Relaxed structures from a DFT study of these cases:
- C on O's site with added F near the interface of amorphous HfO2 on amorphous InGaZnO4
- C on O's site near the interface of amorphous HfO2 on amorphous InGaZnO4

They can include metastable forms and reference structures, such as a clean host or a free molecule. Learned potentials proposed many of the starting structures, and made any amorphous part.

A periodic cell (CFGa20Hf40In20O159Zn20, charge -1), relaxed in r2SCAN:
261
Lattice="11 0 0 0 11 0 0 0 26.3517" pbc="T T T"
O 7.893 1.056 0.047
O 6.06 8.402 0.093
In 1.735 9.331 0.221
O 4.362 5.722 0.448
O 5.199 0.087 0.461
Ga 0.852 4.351 0.727
O 3.437 8.274 0.682
In 9.547 2.152 0.917
O 10.364 5.603 0.857
Zn 5.255 2.026 1.015
O 0.216 7.97 1.115
O 7.629 9.78 1.524
Zn 6.981 7.499 1.587
O 7.175 5.422 1.703
In 4.852 9.565 1.817
O 0.761 10.294 1.839
In 1.888 1.044 1.922
In 9.702 9.581 1.853
O 0.753 2.843 1.982
O 1.833 5.373 1.991
Zn 7.29 0.602 2.066
O 3.668 2.145 2.189
Ga 8.995 5.506 2.21
In 3.646 6.589 2.248
O 8.791 7.454 2.28
O 6.664 2.419 2.35
Ga 0.655 6.784 2.471
O 9.294 0.815 2.623
O 9.231 3.658 2.631
O 5.371 7.745 2.784
O 3.217 10.444 2.827
Zn 2.954 3.767 2.88
Zn 6.227 4.188 2.949
O 1.992 7.827 3.13
O 5.85 10.861 3.357
O 4.519 4.84 3.452
O 10.456 5.929 3.62
Ga 1.633 9.616 3.571
Zn 4.243 0.936 3.717
In 0.104 3.851 3.796
Zn 8.192 2.441 3.894
O 10.35 9.273 3.907
O 1.246 0.609 4.087
O 7.672 5.968 4.545
In 9.128 7.591 4.499
In 10.212 0.35 4.593
O 1.996 3.982 4.561
In 5.8 7.169 4.76
Ga 6.859 10.37 4.785
O 3.681 6.764 4.893
O 7.307 8.643 4.935
O 6.771 3.26 5.021
O 10.142 2.605 5.136
O 8.181 0.664 5.186
O 3.747 1.76 5.377
O 2.102 9.411 5.418
In 3.653 4.753 5.555
Ga 7.268 4.785 5.908
In 2.057 0.601 6.093
Zn 5.448 2.131 6.072
Ga 3.012 7.957 6.077
O 5.961 0.081 6.234
O 5.633 5.566 6.308
O 9.925 7.482 6.442
O 0.009 10.714 6.463
O 4.788 8.413 6.636
Zn 0.417 8.756 6.731
Ga 10.601 2.985 6.898
Ga 7.742 0.891 7.078
O 0.102 4.71 7.233
O 1.834 7.329 7.313
O 8.345 4.826 7.401
Ga 4.935 10.084 7.412
O 1.004 1.913 7.528
Ga 9.794 6.013 7.493
O 3.275 4.397 7.571
O 9.182 2.103 7.746
O 6.476 2.171 7.716
Zn 5.58 6.933 7.712
O 3.214 10.687 7.676
O 8.543 10.46 7.897
Zn 1.726 5.529 8.063
In 10.437 0.307 8.428
O 7.202 7.227 8.681
O 0.681 9.432 8.722
O 5.905 10.384 8.891
In 7.787 3.362 8.963
Zn 2.046 2.341 9.073
O 4.493 6.398 9.187
O 10.424 6.485 9.216
In 7.633 9.162 9.214
Ga 2.426 10.011 9.247
Ga 4.193 4.49 9.271
Zn 5.426 1.294 9.417
O 3.908 2.655 9.611
Ga 0.014 8.176 9.906
O 6.099 4.453 9.996
O 3.681 8.895 10.003
O 1.908 0.53 10.052
O 2.373 5.379 10.072
O 9.86 0.801 10.327
O 7.039 1.926 10.383
O 9.373 8.742 10.402
O 9.091 3.907 10.524
In 6.329 6.576 10.537
Ga 3.174 7.102 10.476
Ga 9.665 5.64 10.685
O 1.164 2.835 10.787
O 1.454 7.952 11.043
O 4.8 0.481 11.091
O 6.563 8.781 11.082
Ga 4.911 9.685 11.271
Zn 0.441 0.957 11.382
In 8.149 0.63 11.529
In 3.196 1.656 11.635
Ga 1.656 4.385 11.608
O 8.202 6.324 11.576
Zn 6.56 3.32 11.72
O 4.54 6.671 11.77
O 0.004 5.322 11.904
O 3.434 3.881 12.15
In 8.723 8.298 12.409
In 9.682 3.332 12.504
O 9.039 10.271 12.714
O 1.187 10.443 12.674
Ga 4.349 5.252 12.894
Ga 1.33 8.465 12.928
O 4.248 9.217 12.942
O 7.833 2.223 12.959
C 2.098 0.501 13.245
O 10.651 1.678 13.159
O 6.103 4.54 13.167
F 6.507 10.973 13.167
O 10.629 7.713 13.312
O 2.154 6.767 13.441
O 1.158 3.984 13.586
Zn 7.678 5.795 13.684
O 7.371 7.665 13.817
Zn 5.716 8.427 13.796
Zn 10.366 10.793 13.907
O 9.379 4.748 13.982
Hf 0.31 5.847 14.079
Zn 3.377 10.391 14.268
Hf 1.324 2.139 14.436
Hf 7.142 1.128 14.725
O 4.278 5.607 14.734
O 1.879 8.87 14.818
O 5.45 2.348 15.178
O 8.677 0.024 15.342
Hf 3.071 7.248 15.323
Hf 5.645 4.325 15.446
O 0.427 0.267 15.517
O 4.804 8.313 15.54
O 7.322 5.287 15.669
O 8.268 2.541 15.764
O 1.688 5.766 15.809
O 2.748 2.567 15.88
O 10.968 2.778 15.907
O 10.25 6.098 15.865
O 5.889 10.934 15.894
Hf 9.176 4.373 16.156
O 3.174 10.758 16.221
Hf 9.77 1.198 16.523
Hf 4.393 1.271 16.647
Hf 1.273 9.78 16.713
O 7.515 7.905 16.951
Hf 5.959 9.186 17.056
O 2.404 7.9 17.207
O 10.783 8.303 17.166
O 5.359 4.433 17.385
Hf 0.605 6.461 17.418
Hf 1.677 3.334 17.498
O 10.851 4.381 17.626
O 10.19 10.644 17.8
O 8.308 4.703 17.954
O 5.819 1.607 18.087
O 5.137 7.585 18.11
Hf 8.988 8.76 18.143
Hf 6.756 6.178 18.161
O 9.228 2.003 18.326
O 3.396 2.329 18.327
O 7.481 10.148 18.36
O 2.004 10.295 18.469
O 2.077 5.143 18.551
O 4.835 10.149 18.581
O 0.918 2.002 18.722
Hf 3.48 8.582 19.059
Hf 5.188 3.324 19.189
Hf 9.784 3.79 19.276
O 10.575 6.186 19.318
O 8.123 7.223 19.275
Hf 6.25 0.339 19.736
Hf 9.787 0.47 19.668
Hf 2.524 0.872 19.747
O 5.808 5.37 19.743
O 1.643 7.801 19.743
O 9.971 9.132 19.939
O 6.792 2.581 20.225
O 4.521 1.333 20.428
Hf 1.365 5.792 20.36
O 8.6 4.786 20.517
O 8.114 0.124 20.743
O 0.534 0.253 20.706
O 0.365 4.091 20.736
O 4.225 7.676 20.72
O 2.948 9.981 20.673
O 9.675 2.24 20.784
O 4.113 3.897 20.81
Hf 9.247 6.657 20.938
Hf 0.775 9.164 21.065
O 2.247 2.075 21.416
O 5.978 9.989 21.475
Hf 4.654 5.78 21.595
Hf 7.53 3.604 21.785
O 0.127 7.07 21.764
Hf 0.354 2.314 21.906
O 7.933 7.848 21.881
O 2.521 5.958 21.985
Hf 4.11 2.385 22.338
O 6.488 5.256 22.302
Hf 4.168 9.261 22.289
Hf 7.896 9.808 22.346
O 2.067 8.713 22.631
O 10.086 9.596 22.552
O 4.004 0.267 22.863
O 6.153 2.471 22.91
O 8.916 5.606 22.859
O 5.085 7.426 23.124
O 4.139 4.331 23.226
O 8.729 2.905 23.274
Hf 1.513 6.979 23.449
O 0.593 0.861 23.468
O 0.408 3.452 23.555
Hf 7.229 6.761 23.584
O 8.508 0.158 23.96
O 7.259 8.813 24.09
O 3.259 2.166 24.321
Hf 9.671 4.445 24.381
Hf 10.381 10.449 24.368
O 3.95 9.298 24.536
O 6.116 0.335 24.567
Hf 7.32 2.007 24.581
O 0.068 6.052 24.595
O 2.928 6.358 24.71
Hf 4.121 0.278 24.883
O 5.88 5.858 24.904
O 0.594 8.657 24.886
Hf 1.192 2.077 25.023
Hf 3.978 4.358 25.189
O 8.477 6.391 25.252
Hf 4.556 7.426 25.336
O 8.203 3.638 25.613
O 5.548 3.083 25.756
Hf 7.25 10.037 25.782
O 10.792 0.804 25.931
O 10.717 3.337 25.938
Hf 10.143 7.307 25.867
O 9.286 9.281 25.891
O 2.234 3.715 26.018
O 2.378 0.412 26.118
Zn 6.787 4.811 26.273

A periodic cell (CFGa20Hf40In20O159Zn20, charge +3), relaxed in r2SCAN:
261
Lattice="11 0 0 0 11 0 0 0 26.3517" pbc="T T T"
O 7.879 1.046 0.077
O 6.047 8.382 0.118
In 1.734 9.296 0.26
O 5.225 0.076 0.43
O 4.407 5.657 0.437
Ga 0.838 4.366 0.698
O 3.439 8.234 0.681
O 10.297 5.549 0.8
In 9.542 2.135 0.909
Zn 5.258 2.008 1.003
O 0.214 7.904 1.189
O 7.618 9.759 1.55
Zn 6.978 7.489 1.591
O 7.153 5.41 1.746
In 1.875 1.051 1.84
In 4.886 9.567 1.791
In 9.693 9.513 1.906
O 0.771 10.251 1.882
O 0.768 2.866 1.967
O 1.806 5.421 1.961
Zn 7.302 0.587 2.091
O 3.646 2.191 2.136
Ga 8.999 5.501 2.179
In 3.664 6.562 2.164
O 6.612 2.382 2.413
O 8.733 7.411 2.396
O 9.306 0.805 2.621
O 9.209 3.656 2.625
Ga 0.702 6.824 2.61
O 3.255 10.53 2.685
Zn 2.876 3.788 2.813
O 5.336 7.746 2.774
Zn 6.186 4.166 2.953
O 2.082 7.808 3.295
O 4.474 4.834 3.445
O 5.826 10.864 3.394
Ga 1.797 9.674 3.542
Zn 4.268 1.033 3.65
O 10.44 5.93 3.657
In 0.067 3.837 3.757
Zn 8.189 2.46 3.9
O 10.308 9.23 3.96
O 1.274 0.636 4.052
In 10.241 0.325 4.541
O 1.939 4.037 4.526
In 9.124 7.56 4.614
In 5.853 7.288 4.711
Ga 6.838 10.415 4.82
O 7.516 6.033 4.897
O 7.333 8.709 4.973
O 10.154 2.616 5.138
O 6.794 3.294 5.051
O 8.191 0.688 5.173
O 3.945 6.665 5.188
O 3.797 1.95 5.347
O 2.593 9.639 5.27
In 3.671 4.585 5.485
In 2.143 0.639 6.013
Ga 3.105 8.059 5.997
Zn 5.535 2.12 6.052
Ga 7.212 4.711 6.14
O 5.953 0.097 6.316
O 0.155 10.596 6.367
O 9.839 7.491 6.613
O 4.819 8.486 6.777
Zn 0.346 8.72 6.849
Ga 10.602 3.1 6.867
Ga 7.8 0.927 7.038
O 5.563 5.054 6.962
O 1.798 7.491 7.095
O 1.034 1.943 7.431
O 3.113 4.458 7.516
O 8.398 4.747 7.535
O 0.032 4.79 7.457
Ga 4.875 10.164 7.511
O 9.234 2.099 7.658
Zn 5.634 6.996 7.663
O 6.547 2.168 7.752
Ga 9.66 6.098 7.772
O 8.569 10.446 7.806
O 3.178 10.886 7.785
Zn 1.681 5.765 7.873
In 10.505 0.287 8.202
Zn 2.332 2.919 8.431
O 7.339 7.174 8.563
Ga 4.778 4.52 8.687
O 0.752 9.569 8.897
O 5.929 10.296 9.027
In 7.984 3.26 9.067
In 7.715 9.113 9.104
O 4.634 6.34 9.248
Zn 5.512 1.347 9.313
O 4.124 2.888 9.361
O 10.222 6.712 9.509
Ga 2.499 10.307 9.467
O 2.05 5.973 9.82
O 6.351 4.421 9.939
O 3.613 8.878 9.886
O 9.94 0.958 9.991
O 1.46 3.138 10.249
Ga 10.937 8.437 10.163
O 4.042 0.391 10.315
O 7.075 1.813 10.429
In 6.47 6.481 10.448
Ga 3.283 7.176 10.394
O 9.397 3.797 10.566
O 9.272 9.205 10.593
Zn 10.825 2.377 10.78
Ga 4.992 9.807 10.845
Ga 9.732 5.559 10.949
O 6.5 8.592 10.943
Ga 1.645 4.777 11.104
O 1.512 10.888 11.075
In 3.324 2.215 11.265
In 8.509 0.63 11.388
O 1.285 8.101 11.368
O 8.246 6.373 11.654
Zn 6.486 3.133 11.81
O 4.445 6.859 11.89
C 1.973 0.648 11.983
O 3.095 4.208 12.106
O 0.191 5.309 12.078
In 8.329 8.481 12.409
O 10.231 1.227 12.579
F 4.946 1.984 12.584
O 4.562 9.775 12.674
Ga 4.339 5.3 12.836
O 7.573 10.451 12.801
O 7.667 2.148 13.082
O 6.005 4.55 13.06
O 1.779 0.309 13.201
Ga 0.974 8.301 13.152
Zn 5.411 8.188 13.289
O 10.23 8.835 13.35
In 9.544 2.894 13.528
Zn 7.54 5.771 13.612
O 1.774 6.645 13.703
O 7.1 7.626 13.819
Zn 10.237 10.68 13.846
O 9.363 4.903 13.914
O 0.797 3.261 13.994
Hf 0.458 5.226 14.247
Zn 3.507 9.997 14.236
Hf 7.033 0.665 14.352
O 4.177 5.603 14.667
O 1.843 8.867 14.757
Hf 1.862 1.707 14.907
O 8.721 0.274 15.233
O 4.507 8.35 15.194
O 5.908 2.222 15.294
O 0.384 0.106 15.373
Hf 2.914 7.076 15.394
Hf 5.395 4.164 15.46
O 9.174 2.851 15.618
O 7.097 5.184 15.557
O 3.124 0.236 15.651
O 3.355 2.866 15.735
O 5.818 10.699 15.699
O 10.39 6.146 15.776
O 1.786 5.378 16.013
Hf 8.988 4.73 16.194
O 0.818 2.176 16.492
Hf 9.966 1.232 16.58
Hf 4.659 1.261 16.616
Hf 5.729 8.918 16.782
Hf 1.013 9.67 16.777
O 7.409 7.942 17.014
O 2.2 7.848 17.154
O 10.628 8.21 17.266
O 5.305 4.304 17.41
O 10.82 4.327 17.483
Hf 0.558 6.387 17.523
Hf 1.907 3.493 17.611
O 4.87 7.355 17.784
O 10.367 10.623 17.788
O 8.175 4.788 17.96
O 5.918 1.487 18.123
O 3.446 2.202 18.222
Hf 6.618 6.119 18.242
O 2.158 10.388 18.192
O 9.329 1.975 18.329
Hf 8.895 8.716 18.287
O 4.969 9.94 18.383
O 7.845 10.391 18.612
O 2.051 5.268 18.672
Hf 3.409 8.548 19.044
O 1.063 2.445 19.088
Hf 5.207 3.209 19.247
Hf 9.969 3.751 19.304
O 10.517 6.09 19.306
O 7.995 7.19 19.341
Hf 9.608 0.412 19.698
Hf 2.497 0.907 19.723
O 1.534 7.857 19.712
Hf 6.297 0.268 19.836
O 5.734 5.304 19.769
O 9.89 9.089 20.01
O 6.798 2.501 20.26
O 4.512 1.29 20.374
O 8.605 4.678 20.447
Hf 1.33 5.861 20.494
O 0.497 0.197 20.56
O 4.187 7.611 20.615
O 2.968 9.974 20.555
O 9.689 2.21 20.785
O 4.074 3.818 20.806
O 0.318 4.185 20.905
O 8.065 0.206 20.993
Hf 9.202 6.544 20.971
Hf 0.685 9.181 21.12
O 5.969 9.876 21.42
O 2.268 1.952 21.495
Hf 4.636 5.717 21.629
Hf 7.598 3.542 21.808
O 0.085 7.057 21.781
Hf 0.377 2.293 21.905
O 7.975 7.794 21.933
O 2.528 5.984 22.052
O 6.495 5.199 22.27
Hf 4.147 9.222 22.252
Hf 4.125 2.338 22.359
Hf 7.896 9.75 22.438
O 2.054 8.722 22.594
O 10.084 9.571 22.591
O 4.039 0.211 22.837
O 8.897 5.483 22.825
O 6.166 2.449 22.913
O 5.058 7.372 23.064
O 4.132 4.299 23.218
O 8.743 2.834 23.332
O 0.564 0.827 23.458
Hf 1.516 7.007 23.526
O 0.428 3.409 23.566
Hf 7.229 6.694 23.577
O 8.511 0.058 24.058
O 7.196 8.748 24.125
O 3.282 2.12 24.327
Hf 9.676 4.403 24.416
Hf 10.394 10.424 24.425
O 6.128 0.299 24.543
O 3.956 9.245 24.498
Hf 7.291 2.002 24.617
O 0.073 6.021 24.591
O 2.931 6.348 24.746
Hf 4.133 0.223 24.869
O 5.88 5.83 24.887
O 0.618 8.611 24.917
Hf 1.201 2.052 25.004
Hf 3.979 4.323 25.188
O 8.499 6.366 25.209
Hf 4.582 7.413 25.311
O 5.562 3.058 25.742
O 8.197 3.632 25.651
Hf 7.263 10.023 25.798
O 10.725 3.294 25.932
Hf 10.152 7.265 25.889
O 9.3 9.226 25.942
O 10.82 0.775 25.96
O 2.229 3.701 26.009
O 2.383 0.352 26.092
Zn 6.762 4.798 26.302

A periodic cell (CFGa20Hf40In20O159Zn20, charge +1), relaxed in r2SCAN:
261
Lattice="11 0 0 0 11 0 0 0 26.3517" pbc="T T T"
O 7.922 1.089 0.078
O 6.075 8.372 0.128
In 1.762 9.29 0.254
O 5.265 0.056 0.426
O 4.412 5.652 0.433
Ga 0.825 4.351 0.674
O 3.463 8.225 0.685
O 10.291 5.533 0.759
Zn 5.31 1.994 1.006
In 9.637 2.064 0.959
O 0.221 7.887 1.189
O 7.649 9.769 1.538
Zn 6.984 7.465 1.615
O 7.158 5.381 1.764
In 4.93 9.552 1.808
In 1.912 1.029 1.854
O 0.737 2.809 1.909
O 1.804 5.389 1.942
In 9.715 9.488 1.945
O 0.81 10.222 1.882
Zn 7.363 0.59 2.133
O 3.666 2.185 2.106
Ga 9.012 5.475 2.155
In 3.693 6.532 2.192
O 8.741 7.383 2.399
O 6.604 2.344 2.466
O 9.366 0.727 2.639
O 9.219 3.626 2.59
Ga 0.722 6.806 2.609
O 3.302 10.531 2.68
Zn 2.947 3.789 2.808
O 5.354 7.724 2.806
Zn 6.244 4.134 3.041
O 2.117 7.781 3.27
O 5.87 10.835 3.393
O 4.516 4.81 3.454
Ga 1.853 9.658 3.54
Zn 4.357 1.063 3.635
O 10.452 5.899 3.632
In 0.099 3.812 3.717
O 1.302 0.602 4.045
Zn 8.269 2.464 3.995
O 10.327 9.172 3.983
O 1.966 4.016 4.473
In 10.288 0.26 4.614
In 9.129 7.501 4.649
In 5.843 7.235 4.771
Ga 6.883 10.374 4.82
O 7.347 8.658 4.919
O 7.511 5.981 5.01
O 10.112 2.609 5.053
O 6.839 3.267 5.102
O 8.239 0.63 5.193
O 3.927 6.571 5.194
O 2.642 9.6 5.243
O 3.886 1.983 5.32
In 3.664 4.471 5.559
In 2.192 0.624 6.007
Ga 3.08 7.993 5.968
Zn 5.593 2.063 6.126
O 6.009 0.038 6.312
Ga 7.199 4.65 6.27
O 0.195 10.591 6.44
O 9.781 7.443 6.655
O 4.842 8.403 6.72
Ga 10.634 3.078 6.785
Zn 0.299 8.675 6.94
O 5.514 4.96 7.018
O 1.756 7.391 7.01
Ga 7.878 0.87 7.08
O 1.14 2.079 7.148
O 10.989 4.789 7.358
Ga 4.931 10.079 7.475
O 9.305 2.067 7.6
O 3.073 4.333 7.585
O 8.338 4.679 7.711
Zn 5.545 6.907 7.702
O 3.274 10.829 7.693
O 6.604 2.081 7.815
Ga 9.621 6.024 7.793
Zn 1.678 5.676 7.858
O 8.637 10.403 7.874
In 10.594 0.278 8.362
Zn 2.198 2.722 8.609
O 7.238 7.189 8.599
Ga 4.686 4.438 8.784
O 0.639 9.328 8.854
O 5.893 10.275 9.036
In 8.081 3.07 9.23
In 7.698 9.108 9.16
O 4.537 6.29 9.278
Zn 5.395 1.32 9.352
Ga 2.48 10.364 9.368
O 4.027 2.819 9.492
O 1.34 0.767 9.576
O 10.107 6.58 9.557
O 1.948 5.977 9.808
O 3.545 8.876 9.835
O 9.585 1.218 9.963
O 6.292 4.381 10.008
Ga 10.895 8.267 10.151
O 1.235 3.215 10.322
O 3.951 0.329 10.411
Ga 3.152 7.201 10.409
O 6.892 1.765 10.516
In 6.383 6.468 10.46
O 9.28 9.149 10.637
Zn 0.203 1.699 10.919
Ga 4.916 9.771 10.85
O 9.129 3.767 10.997
Ga 9.589 5.525 11.043
O 6.459 8.612 10.995
Ga 1.533 4.802 11.127
O 1.295 8.072 11.34
In 3.131 2.078 11.391
In 8.378 0.666 11.476
O 8.133 6.425 11.709
Zn 6.382 3.159 11.833
O 4.404 6.867 11.879
O 2.996 4.247 12.133
O 0.112 5.451 12.114
O 1.707 10.552 12.337
In 8.327 8.489 12.457
O 10.264 1.15 12.618
F 4.863 2.036 12.66
O 4.512 9.717 12.689
Ga 4.263 5.31 12.829
C 1.919 0.631 12.861
O 7.59 10.453 12.939
O 7.677 2.149 13.086
Ga 1.041 8.478 13.113
In 9.56 3.046 13.192
O 5.94 4.562 13.161
Zn 5.418 8.173 13.268
O 10.249 8.826 13.39
Zn 7.481 5.82 13.66
O 1.743 6.77 13.727
O 9.293 4.965 13.935
O 7.087 7.678 13.903
Zn 10.161 10.652 13.928
O 0.726 3.382 13.955
Hf 0.401 5.345 14.224
Zn 3.618 10.05 14.306
Hf 7.121 0.737 14.46
O 4.16 5.699 14.665
Hf 1.892 1.835 14.794
O 1.882 8.972 14.801
O 0.444 0.172 15.323
O 5.972 2.305 15.321
O 4.518 8.416 15.257
O 8.757 0.201 15.355
Hf 5.358 4.227 15.429
Hf 2.902 7.149 15.39
O 9.178 2.825 15.473
O 3.174 0.392 15.564
O 3.418 3.003 15.72
O 7.071 5.261 15.665
O 5.824 10.767 15.738
O 10.328 6.157 15.808
O 1.759 5.451 15.996
Hf 8.98 4.67 16.151
O 0.872 2.25 16.433
Hf 10.035 1.314 16.53
Hf 4.671 1.374 16.587
Hf 1.039 9.726 16.748
Hf 5.769 8.961 16.804
O 7.429 7.948 16.995
O 2.205 7.878 17.177
O 10.647 8.259 17.23
O 5.309 4.321 17.413
O 10.829 4.332 17.472
Hf 0.546 6.415 17.496
Hf 1.925 3.528 17.588
O 4.903 7.384 17.792
O 10.439 10.694 17.766
O 8.216 4.73 17.969
O 5.927 1.5 18.123
O 2.245 10.423 18.143
O 3.472 2.246 18.207
Hf 6.641 6.095 18.163
O 9.329 2.002 18.281
Hf 8.912 8.715 18.26
O 5.038 9.925 18.467
O 7.87 10.392 18.575
O 2.051 5.299 18.656
Hf 3.426 8.562 19.031
O 1.095 2.437 19.052
Hf 5.232 3.236 19.239
Hf 9.932 3.777 19.265
O 10.519 6.123 19.289
O 8.014 7.185 19.302
Hf 9.625 0.433 19.644
Hf 2.514 0.932 19.696
O 5.759 5.331 19.739
O 1.549 7.881 19.72
Hf 6.297 0.258 19.806
O 9.913 9.097 19.981
O 6.82 2.532 20.256
O 4.526 1.307 20.368
O 0.507 0.213 20.534
O 8.613 4.71 20.454
Hf 1.325 5.877 20.472
O 4.195 7.63 20.615
O 2.964 9.992 20.551
O 9.699 2.22 20.737
O 4.095 3.839 20.796
O 0.32 4.194 20.869
O 8.082 0.197 20.952
Hf 9.201 6.576 20.951
Hf 0.7 9.203 21.107
O 5.976 9.898 21.432
O 2.277 1.973 21.481
Hf 4.648 5.74 21.603
Hf 7.603 3.569 21.804
O 0.088 7.07 21.771
Hf 0.378 2.313 21.875
O 7.971 7.82 21.919
O 2.533 5.992 22.03
Hf 4.153 9.236 22.248
Hf 4.136 2.352 22.347
O 6.496 5.224 22.261
Hf 7.9 9.776 22.428
O 2.062 8.734 22.593
O 10.092 9.577 22.578
O 4.049 0.226 22.838
O 8.894 5.506 22.818
O 6.18 2.471 22.914
O 5.06 7.389 23.057
O 4.138 4.311 23.208
O 8.786 2.827 23.289
O 0.566 0.836 23.436
O 0.447 3.42 23.541
Hf 1.527 7.011 23.507
Hf 7.231 6.718 23.575
O 8.529 0.078 24.05
O 7.194 8.775 24.119
O 3.292 2.132 24.318
Hf 9.68 4.42 24.393
Hf 10.408 10.421 24.413
O 6.151 0.327 24.547
O 3.976 9.261 24.5
Hf 7.332 2.018 24.601
O 0.083 6.031 24.573
O 2.939 6.362 24.736
Hf 4.157 0.238 24.872
O 5.883 5.849 24.883
O 0.639 8.616 24.911
Hf 1.207 2.053 24.98
Hf 3.978 4.324 25.176
O 8.507 6.424 25.192
Hf 4.59 7.423 25.318
O 8.139 3.714 25.541
O 5.55 3.061 25.751
Hf 7.279 10.038 25.805
O 10.862 0.75 25.948
O 10.695 3.271 25.901
Hf 10.166 7.278 25.878
O 9.317 9.237 25.924
O 2.212 3.715 25.973
O 2.413 0.353 26.088
Zn 6.716 4.799 26.324
